Computed values

Q: What does DFT-r2SCAN give for the neutral Ir vacancy (V_Ir) in IrNi5 in P-62m (in the iridium-rich limit, using a cell of 36 atoms)?
A: The formation enthalpy is 1.7 eV.